Calculated properties

At the DFT (r2SCAN) level, MoNi6Al (space group Fm-3m) shows a magnetization M of 0.1 μB per atom.
At the a learned potential, harmonic, on a structure that the potential relaxed and DFT didn't level, tetragonal Rb5Nb4VO15 (space group P4) shows a minimum optical mode frequency at Γ from a machine-learning force field (MLFF, imaginary modes negative) of -153 1/cm, a highest Γ-point phonon frequency without LO-TO splitting (machine-learning potential) of 939 1/cm, a lowest cell-doubling zone-boundary phonon frequency (MLIP, imaginary modes shown as negative) of -156 1/cm, an imaginary soft-mode frequency from an ML potential (most negative value, 0 if none) of -156 1/cm and a phonon ω_max (MLIP) of 975 1/cm.
According to rev-vdW-DF2, rhombohedral LiGeP (space group R3m) has an energy relative to the most stable decomposition products of 31 meV per atom.
At the DFT (r2SCAN) level, Ti3Ni7Be2 (space group R-3m) shows a D_calc of 6.89 g/cm³, an atomisation energy per atom of 4.86 eV/atom and a density of states at the Fermi energy of 0.72 per eV per atom.